Calculated properties

compound	symmetry	functional	shear elastic modulus [GPa]	tensile modulus [GPa]	Poisson's coefficient ν	ρ [g/cm^3]	bulk modulus −V(∂P/∂V) [GPa]	universal elastic anisotropy index	experiment
LaMg₅Ni₂	Immm	r2SCAN	22.1	58.3	0.32	3.79	53.9	1.2	-
Ta₂Ni₃Se₈	Pbam	r2SCAN	24.9	59.5	0.19	6.92	27.6	1.6	-
BaCaMg2Si2	P-3m1	r2SCAN	32.9	79.0	0.20	2.99	42.8	0.30	-
Sr₃Ca₅Te₈	R-3m	r2SCAN+rVV10	25.6	63.1	0.23	4.55	39.7	0.71	-
Hf₂MoPd	Fm-3m	r2SCAN	77.0	201	0.30	13	171	0.06	-
SrLaCoO₄	Cmcm	r2SCAN+U	95.6	240	0.25	6.53	162	0.19	-
Ba2Bi4Sb	I4/mmm	r2SCAN+rVV10	16.1	42.7	0.32	8.04	39.9	1.2	-
Na₂CuV₂O₄F₆·2H₂O	P2₁/c	r2SCAN	26.7	67.7	0.27	3.25	46.9	0.69	-
Nb4MoSe9S	R3m	r2SCAN+rVV10	27.6	69.3	0.25	6.16	36.6	3.8	-
CrVO4	P21	r2SCAN+U	92.0	235	0.28	4.64	174	1.4	CrVO4 (CrVO4-type, Cmcm): bulk modulus 63 GPa
Ta₄NiAl	P4/mcc	r2SCAN	117	296	0.26	13.7	204	0.10	-
K₄IrO₄	C2/m	r2SCAN	17.5	45.0	0.28	4.02	31.2	1.8	-